Computed values

[MACE-MPA-0 (machine-learned potential)] ordered Ba₀.₈Sr₀.₂ZrO₃ in Cmmm, No. 65: V/N = 15.3 A^3/atom